vanadium gallium carbide (V2GaC) in No. 166
functional: PBEsol
(ρλ)_avg over directions: 11.95 10⁻¹⁶ Ω m²
bulk resistivity × MFP, basal plane: 12.11 10⁻¹⁶ Ω m²
ρλ along the c-axis: 11.64 10⁻¹⁶ Ω m²
Poisson's ratio (Voigt–Reuss–Hill average): 0.273
longitudinal sound velocity vl (polycrystalline): 6.928 km s⁻¹
vt (polycrystal): 3.871 km s⁻¹

CaZnGa2 intermetallic in No. 166
functional: PBEsol
(ρλ)_avg over directions: 14.14 10⁻¹⁶ Ω m²
bulk resistivity × MFP, basal plane: 12.99 10⁻¹⁶ Ω m²
ρλ along the c-axis: 17.19 10⁻¹⁶ Ω m²
Poisson's ratio (Voigt–Reuss–Hill average): 0.247
longitudinal sound velocity vl (polycrystalline): 4.364 km s⁻¹
vt (polycrystal): 2.530 km s⁻¹

BaAuZn2 intermetallic in No. 160
functional: PBEsol
(ρλ)_avg over directions: 14.59 10⁻¹⁶ Ω m²
bulk resistivity × MFP, basal plane: 12.40 10⁻¹⁶ Ω m²
ρλ along the c-axis: 22.57 10⁻¹⁶ Ω m²
Poisson's ratio (Voigt–Reuss–Hill average): 0.345
longitudinal sound velocity vl (polycrystalline): 3.013 km s⁻¹
vt (polycrystal): 1.466 km s⁻¹

TaAuPtNi in I-4m2, on the lattice of TaIrPtNi
functional: PBEsol
(ρλ)_avg over directions: 14.51 10⁻¹⁶ Ω m²
bulk resistivity × MFP, basal plane: 14.19 10⁻¹⁶ Ω m²
ρλ along the c-axis: 15.20 10⁻¹⁶ Ω m²